DFT results

We ran rev-vdW-DF2 on the reaction Ru(acac)* + O* → Ru(CH3C(O)CHC(CH2)O)* + OH* on Ru(10-15) (acac: acetylacetonate) and found that its d(C–H) at the transition state for the bond being cleaved is 1.37 Å, its transition-state H–O distance for the bond being formed is 1.35 Å, its modulus of the imaginary harmonic frequency of the transition structure on a rigid slab is 1482 cm^-1, its Bader charge on the adsorbate in the transition state (net) is -1.47 e and its E_ZPE(TS) − E_ZPE(IS) is -0.16 eV.

When the reaction O-H* + HfCl4 → O-HfCl3* + HCl at a full inhibitor layer of 1,2,4-triazole (bound by triazole + OH* → C2H2N3* + H2O; 3.4 per nm²), less one molecule per cell, on a-SiO2 (4.1 OH/nm²) (10 Pa gas pressure, 1.45 nm² cell) is calculated with transition-state theory on ωB97M-V//r2SCAN+rVV10 (remark: not checked against measurements; one patch of a glass that a learned potential made; the slab has a lower form; with estimated vibrations), the Arrhenius Ea of the reaction from the adsorbed state at 250 °C is 0.82 eV, the base-10 logarithm of the unimolecular rate constant from the adsorbed state in s⁻¹ at 250 °C is 5.2, the log10 of the rate constant of the reverse reaction in s⁻¹ at 250 °C is 5.5, the EA (Arrhenius) for volatile product desorption at 250 °C is 0.34 eV, the log10 k_des (k_des in s⁻¹) for the gaseous product at 250 °C is 12.3 and the log10 of the reactive uptake coefficient at 250 °C is 0.0.

We ran r²SCAN on an O atom (neighbours Ga at 1.85 Å (which has 4 O), Zn at 1.92 Å (4 O), In at 2.14 Å (5 O), Zn at 2.42 Å (3 O); 2.54 Å from the defect) at an O vacancy (charge 0; the missing O was bonded to 1 Ga and 2 Zn; nearest metals Zn at 1.7 Å, Ga at 1.9 Å, Zn at 2.5 Å, Zn at 3.3 Å and Ga at 3.8 Å) in a-InGaZnO4 at a low density of 5.53 g/cm³ (remark: such values missed their lab check; a learned potential made the glass; it may ionize in a larger cell) and found that its NQCC C_Q for ¹⁷O is 3.79 MHz and its EFG asymmetry parameter η is 0.61.

We ran r2SCAN-D4//ωB97X-D3(BJ) on the gas-phase electron-impact dissociative ionization RhCl4 + e⁻ → Cl⁺ + RhCl3 + 2e⁻ (remark: not checked against measurements; a ground state's spin is unsure) and found that its thermochemical threshold at 0 K is 15.42 eV.

When an ordered monolayer of the thiol C11H24OS (R-SH → RS* + ½ H2, R = 11-hydroxyundecyl) on clean copper (100) surface (surface density 5.26 molecules per nm², 2 in each cell) is calculated with BEEF-vdW on rev-vdW-DF2 geometries (remark: this kind of calculation missed its lab check; without the metal adatoms that real thiolates bind; such changes were mostly too negative), the coating-induced work function change is -1.07 eV.

We ran r²SCAN on Ga-doped SiGe (F-43m, 3.7×10²⁰ cm⁻³, 1.56% of Ge sites substituted) (ordered alloy, periodic dopants in charge state q = 0, undoped lattice parameters from r2SCAN) (remark: the same calculation in HSE06 missed its lab check) and found that its SOC correction to m*_opt for the undoped host with rigid bands filled to the same hole density is 14 %.

We ran r²SCAN on an In atom (bonded to 6 O; to 5 O without the defect; 3.83 Å from the defect) at an O vacancy (charge 0; the missing O was bonded to 3 In; nearest metals In at 1.5 Å, In at 2.0 Å, In at 2.3 Å, In at 3.4 Å and In at 3.6 Å) in amorphous In2O3 (remark: not checked against measurements; a learned potential made the glass; it may ionize in a larger cell; with the core hole its sign may differ) and found that its initial-state chemical shift of the In 1s binding energy from its mean in the defect-free film is -0.10 eV and its initial-state In 1s core-level shift (CLS) from the same atom's binding energy in the pristine structure is -0.13 eV.

When the gas-phase DEA channel Mo(CO)(N2) + e⁻ → Mo(CO)⁻ + N2 is calculated with r2SCAN-D4//ωB97X-D3(BJ) (remark: not checked against measurements; a ground state's spin is unsure), the thermochemical threshold at 0 K is 0.26 eV.

We ran HSE06-D3(BJ)//r2SCAN+rVV10 with a CCSD(T) cluster correction on the etch step (*Si)(*SiH)2SiH + H2(g) → (*SiH)2SiH2 + *SiH (H2 breaking the Si-Si back bond) on H-covered Si(110) with one adatom bound to each topmost Si (1.25 nm² surface cell) (remark: r2SCAN+rVV10 missed its lab check on barriers) and found that its activation barrier relative to the adsorbed reactants is 2.98 eV, its transition-state energy relative to the separated reactants is 2.93 eV and its back-reaction barrier is 2.52 eV.

When one Kr atom in HfO2 glass is calculated with transition-state theory on r2SCAN on r2SCAN+rVV10 geometries (remark: not checked against measurements; a learned potential made the glass; uncertain by an order of magnitude or more; a real film may be far more permeable; in some cells the gas only turns or shifts at the saddle, or the barrier is only a lower bound for its path, or a lower path may be missing, or one of the path's saddles is unconfirmed, so the barrier may be too low), the log10 of the permeability coefficient in mol/(m·s·Pa) at infinite dilution and 25 °C, median over 5 simulation cells is -130.7, the log10 of the permeability coefficient in mol/(m·s·Pa) at infinite dilution and 200 °C, median over 5 simulation cells is -87.7 and the log10 of the permeability coefficient in mol/(m·s·Pa) at infinite dilution and 400 °C, median over 5 simulation cells is -65.9.

When the gas-phase dissociative electron attachment e⁻ + GaMe2I → GaMeI⁻ + CH3 is calculated with CCSD(T)//ωB97X-D3(BJ) (remark: not checked against measurements), the thermochemical threshold at 0 K is 1.02 eV.

When gaseous GeMeI2 (name: diiodo(methyl)germanium) is calculated with ωB97X-D3(BJ), the q_Hirshfeld(Ge) is 0.24 e, the Hirshfeld fragment charge of the CH3 ligand is -0.04 e, the net charge on each I atom from Hirshfeld population analysis is -0.10 e, the Hirshfeld spin density on Ge is 0.58, the Hirshfeld spin population on CH₃ is 0.12 and the Hirshfeld spin population on each I atom is 0.15.

When the second transition state in the aqueous cleavage of the Si-Si bond of SiH2(OH)-SiH2BH3⁻ (a cluster model of boron-doped silicon) by HF2⁻ (3 further explicit waters, etchant at 1 mol/L, associative path; at this point: Si-Si breaks and 2 H transfers) is calculated with ωB97M-V/SMD//B3LYP-D4 (remark: continuum solvation is poor at so high a charge), the Si-Si Wiberg bond order (bond to the leaving group) is 0.39, the charge of the central Si in Knizia's intrinsic atomic orbital scheme is 1.27 e and the IAO atomic charge on the departing Si atom is -0.04 e.

When interstitial O in amorphous In-Ga-Zn oxide (In:Ga:Zn = 5:1:3) (at a site where it rests at charge 0 as a peroxide ion, with O bonded to Zn at 2.02 Å, Zn at 2.10 Å, In at 2.23 Å, and O bonded to Zn at 2.00 Å, In at 2.31 Å) is calculated with HISS (remark: a learned potential made the glass; not checked against measurements, and a related check on crystals missed; one site in one model), the (0/2−) defect level below the bottom of the conduction band is 1.26 eV and the (0/2−) defect level above the top of the valence band is 1.78 eV.

When the dissociative attachment process e + LaOF → F⁻ + LaO in the gas phase is calculated with B2GP-PLYP-D3(BJ)//ωB97X-D3(BJ) (remark: not checked against measurements), the thermochemical threshold at 0 K is 2.68 eV.

When the second intermediate in the aqueous cleavage of the Si-Si bond of Si(OH)-Si at a corner of a ten-atom cage cut from silicon and capped with H, as on a (111) face (a cluster model of silicon) by HF (3 further explicit waters, etchant at 1 mol/L, associative path; at this point: with the bond broken and a new group on the center) is calculated with ωB97M-V/SMD//B3LYP-D4, the charge of the central Si in Knizia's intrinsic atomic orbital scheme is 1.14 e, the IAO atomic charge on the departing Si atom is -0.26 e and the Wiberg bond index of the newly formed Si–F bond is 0.61.

We ran a collision-limit estimate on PBE0-D3(BJ) on the gas-phase reaction AlEt2Cl → AlEt2 + Cl (remark: not checked against measurements) and found that its log10 of an upper bound on the high-pressure rate constant in s⁻¹ at 200 °C is -38.4, its log10 of an upper bound on the high-pressure rate constant in s⁻¹ at 300 °C is -28.8 and its log10 of an upper bound on the high-pressure rate constant in s⁻¹ at 400 °C is -22.0.

We ran transition-state theory on rev-vdW-DF2//r2SCAN+rVV10 (no better than guessing on published processes) on the initial uptake of tricarbonyl(trimethylenemethane)ruthenium with no inhibitor on TiN(111), with a full layer of F in the places of the next N versus amorphous SiO2 with 4.1 OH per nm² (precursor at 10 Pa) (remark: this method missed its lab check on sticking probabilities; first steps on ideal surfaces, not a film's selectivity; one patch of a glass that a learned potential made; the limits are for a further step that takes 1 s or no time; the reference surface relaxed to a lower form; the slab has a lower form; this approach missed its lab check on selectivity; uptake on F-covered TiN may be too high) and found that its lower limit of log10 of the uptake rate on F-covered TiN over that on SiO2 (250 °C) is -11.1, its lower limit of log10 of the uptake rate on F-covered TiN over that on SiO2 (350 °C) is -8.9, its upper limit of log10 of the uptake rate on F-covered TiN over that on SiO2 (250 °C) is -8.7 and its upper limit of log10 of the uptake rate on F-covered TiN over that on SiO2 (350 °C) is -4.8.

When the aqueous cleavage of the Si-H bond of SiH(SiH3)2-H (a cluster model of silicon) by OH⁻ with N(CH3)4⁺ (explicit solvation by 3 extra waters, 1 molar etchant in preassociated form, associative channel) is calculated with LC-ωPBE-D3(BJ)/SMD//B3LYP-D4 (remark: this method missed its lab check; the change with temperature is unreliable; rough, as its top isn't a saddle), the per-bond log10 TST rate (rate in s⁻¹) for 1 M preassociated etchant at T = 80 °C is 1.0.

When the gas-phase reaction CF → C + F is calculated with a collision-limit estimate on r2SCAN-D4//PBE0-D3(BJ) (remark: not checked against measurements), the log10 of an upper bound on the high-pressure rate constant in s⁻¹ at 200 °C is -45.8, the log10 of an upper bound on the high-pressure rate constant in s⁻¹ at 300 °C is -35.1 and the log10 of an upper bound on the high-pressure rate constant in s⁻¹ at 400 °C is -27.5.

We ran r2SCAN+rVV10 on a surface O atom (bonded to H and 2 Al, and to Al of the adsorbate; donating 2 H bonds to O; 0.1 Å above the adsorbate-free surface's top heavy atom) beside the adsorbed product of the step O-H* + AlMe2(OiPr) → O-AlMe(OiPr)* + CH4 on hydroxylated (0001) surface of α-Al2O3 with a bridging OH density of 15.3 nm⁻² (coverage 0.73 × 10¹⁴ cm⁻²) (remark: the product may have lower forms) and found that its r(O-H) is 0.99 Å, its length of the shortest oxygen–aluminum bond is 1.86 Å, its length of the longest oxygen–aluminum bond is 2.17 Å, its distance from surface O to the bonded Al atom of the adsorbate is 1.90 Å and its minimum d(H···A) for hydrogen bonds donated to O is 1.90 Å.

When a C atom (bonded to H, C and S, and to 2 Mo of the surface) of intact adsorbed thiophene on bare Mo(110) surface (coverage 0.89 × 10¹⁴ cm⁻²) is calculated with PBEsol ΔSCF on r2SCAN+rVV10 geometries (remark: not checked against measurements; at best metastable, as a reacted form is lower), the core-level C 1s binding-energy shift (relative to C bonded to H, C and S in gaseous thiophene, after adding the adsorbate-free surface's work function) is -1.08 eV.

When the reaction Zn(py)* + 2 F* → Zn vacancy + ZnF2(py)(g) (py = pyridine) at a top Zn atom (originally bonded to 4 F and 1 O) on fluorinated wurtzite ZnO(10-10), with 11.9 F per nm² (1.34 nm² cell) is calculated with ωB97M-V//r2SCAN+rVV10 (remark: not checked against measurements; a state may be metastable; the surface is metastable, as it has a lower form), the energy to desorb the etch product is 2.84 eV.

We ran rev-vdW-DF2 on CH2CO* → CH2* + CO* on Ni-terminated δ-Ni2Si(100) (b < a < c) (remark: this method missed its lab check) and found that its activation energy from the adsorbed reactant is 0.16 eV and its saddle-point energy with respect to the gaseous reactant is -1.24 eV.

When a chromium interstitial (Cr_i) in hexagonal MoSi2 is calculated with r2SCAN with HSE06 band edges (remark: a lower state may be missing; a charge may not be stable; this method missed its lab check), the highest stable charge q is 2 e and the lowest value of q among the stable charge states is -2 e.

When a cadmium dopant on a gallium site (Cd_Ga) in beta-Ga2O3 (charge -1, on the Ga site with 6 O at 1.94 to 2.07 Å, atom: Ga with 6 O at 1.90 to 2.08 Å, 3.1 Å from the defect) is calculated with r²SCAN, the Ga Bader charge q (ground state) is 2.00 e and the shift in the QTAIM atomic charge of Ga from its value in the defect-free crystal is 0.00 e.

We ran PBEsol on rescaled r2SCAN geometries on a free-standing (001) slab, 1.93 nm thick, of tetragonal intermetallic Al3Ti (I4/mmm, no. 139) (D022 structure, 9 atomic layers, both faces Al-terminated) (remark: this method missed its lab check on elements' work functions) and found that its work function Φ is 4.23 eV.

We ran r2SCAN-D4//ωB97X-D3(BJ) on the gas-phase dissociative ionization e⁻ + Ni(MeCp)F → Ni(MeCp) + F⁺ + 2 e⁻ (remark: not checked against measurements) and found that its thermochemical threshold at 0 K is 23.12 eV.

We ran HSE on a single Ti adatom on a suspended As monolayer with the buckled hexagonal structure (remark: depends on the cell's size; not checked against measurements) and found that its neutral-defect formation energy with μ_Ti from hcp Ti is 0.97 eV.

We ran ωB97M-V//ωB97X-D3(BJ) on gaseous La(iPrCp)2⁻ (anion of: bis(isopropylcyclopentadienyl)lanthanum) (remark: a ground state's spin is unsure; spin-contaminated) and found that its ground-state spin multiplicity (2S + 1) is 1.

We ran r2SCAN ΔSCF on r2SCAN+rVV10 geometries on a Cl atom (in AlCl; bonded to Al) of reacted AlCl3 (split into AlCl (on W) and 2 × Cl (on W)) on bare W(110) surface (coverage 0.88 × 10¹⁴ cm⁻²) (remark: not checked against measurements; other products may be lower; a charge-transfer final state, so the main line may lie higher) and found that its Cl 2p3/2 core-level shift (CLS) from Cl bound to Al in gas-phase AlCl3 after conversion to the vacuum scale by adding the adsorbate-free surface's work function is -2.81 eV and its final-state effect on the Cl 2p3/2 core-electron binding energy shift from Cl bonded to Al in gaseous AlCl3, with energy scales aligned by adding the adsorbate-free surface's work function is -2.17 eV.

We ran r2SCAN + Boltzmann transport with a constant relaxation time on CrB-type SrGe (Cmcm, no. 63) (r2SCAN-optimized geometry with lattice parameters c < a < b) (remark: this method missed its lab check on Hall coefficients for a constant mean free path; so anisotropic that a polycrystal's value can lie far from the mean) and found that its low-field Hall coefficient R0 for H ∥ a at T = 295 K is -7.42 ×10⁻¹⁰ m³/C, its ordinary low-field Hall coefficient RH for B ∥ b at 295 K (negative for electrons) is 12.3 ×10⁻¹⁰ m³/C, its ordinary Hall resistivity per unit field ρH/B at 295 K for weak B along c (negative for electron-like conduction) is -9.83 ×10⁻¹⁰ m³/C and its 295 K ordinary Hall coeff. (low field, avg. over directions, − for electrons, + for holes) is -1.64 ×10⁻¹⁰ m³/C.